First-principles data

According to HSEsol, a sheet of C3NH5Cl has a conduction band minimum below the vacuum level of 2.07 eV.

According to HSE06, Fe6InSb (P4/mmm) (+2.4% biaxial strain in the (001) plane) has a calculated electronic band gap of 0.00 eV.

According to PET-OMat-S (machine-learned potential), Mg3Hg2STe4 (R3m) has an atomic volume of 33.1 Å^3/atom.

At the PBEsol+DMFT level, Fe4Co3PdB4 (Amm2) (+5.4% shear strain between [100] and [010]) shows a largest paramagnetic-state d-shell local moment at long times of 1.042 μ_B, a largest equal-time local magnetic moment of any d shell of 1.999 μ_B and a quasiparticle mass enhancement 1/Z of 2.068.

According to PBEsol, Pt2SnSi (P21/m) has a ρ of 12.56 g/cm³, a nearest-neighbor distance averaged over all atoms of 2.525 Å, a lattice parameter a of 5.386 Å, a lattice constant b of 3.870 Å, a unit-cell parameter c of 6.812 Å and a ∠(a, c) of the conventional cell of 90.06 degrees.

At the MS0 level, VO2 (C2/m) shows a total magnetic moment per atom of 0.33 μB per atom.

At the PBEsol level, Ba2Mg2PBiO (Cm) shows an E_form of -1.35 eV per atom.

According to PBEsol, Ta2NbGe2 (P4/mbm) has an E_form of -0.38 eV per atom.

At the HSE06 level, MgPb3S4 (C2/m) (-1% biaxial strain in the (001) plane) shows a calculated electronic band gap of 1.14 eV.

At the r2SCAN level, Hf2IrSi2 (C2/m) (under 6 GPa) shows a distance from Hf to its farthest first-shell neighbor of 3.403 Å and a ΔV/V0 of -2.852 %.

At the r2SCAN+SOC level, CaAg6Ge2 (P4/mmm) (at the lattice parameters of CaAg6Sn2) shows a DOS within ~0.2 eV of EF of 0.272 states/eV per atom.

At the WC level, AgInGeSe4 (I-4) shows a calculated direct band gap of 0.638 eV.